Calculated properties

crystal & case & theory & remark & d(O–H) of the new bond in the product [Å] \\
\hline
a-SiO₂ (1.4 free OH nm⁻²) & etch step (*O)Si(OH)3 + H2O(g) + H2O(g) → *OH + H2O(g) + Si(OH)4(g) (H2O breaking the last Si-O back bond, with a second H2O as the proton's relay; once the site has reacted with 2 H2O), Si site with initial Si-O bond lengths of 1.62, 1.62, 1.63 and 1.64 Å, cleavage of the 1.64 Å bond, 1.45 nm² surface cell & r2SCAN+rVV10 & one patch of a glass that a learned potential made; one site of one small amorphous model; the surface is metastable, as it has a lower form & 0.96 \\